DFT results

[DFT-r2SCAN] LaCuCdP2 in P3m1, #156: formation energy from the elements = -0.83 eV per atom
[DFT-r2SCAN] (110) Co3Ir5 surface in C2/c, #15: surface formation energy = 2.67 J m⁻²
[DFT-r2SCAN] Sc2Ir2O7 in Fd-3m, #227: computed band gap = 0.00 eV
[DFT-r2SCAN] (111) Ni2ZnSb surface in Fm-3m, #225, ISPIN = 1: work function Φ = 4.81 eV
[r2SCAN+rVV10] (110) ordered InAs0.875P0.125 surface in F-43m, #216: electron affinity Eea calculated with a semilocal XC functional = 4.72 eV, semilocal ionization energy = 5.10 eV
[DFT-r2SCAN] Cs2HfO3 in Cmcm, #63: position of the hole polaron level relative to the valence band edge = 2.15 eV, energy gain upon hole self-trapping = 0.75 eV
[rev-vdW-DF2] Sb(NS2)8(AsF6)7F6 in C2/m, #12: density = 2.82 g/cc, decomposition energy (negative if stable) = 66 meV/atom
[an estimate of Ce³⁺'s light (r2SCAN+U ΔSCF and a learned potential's force constants, scaled to measurement)] BaAl2Si2O8 in P-3: estimated Ce³⁺ 5d–4f photoluminescence (PL) energy = 4.20 eV
[DFT-HSE06] Y2GaSbO7 in Imma, #74: computed band gap = 4.35 eV
[DFT-r2SCAN] Fe5Zn3 in R-3m, #166 (remark: 47% if the elements aren't told apart): Wulff area ratio A_{hkl}/A_total for the dominant form = 24 %
[DFT-r2SCAN] (121) VAu4 surface in I4/m, #87: work function Φ = 4.81 eV
[DFT-r2SCAN] Dy3Ag4Sn4 in Immm, #71: lowest energy change on exchanging the positions of two dissimilar atoms = 1.41 eV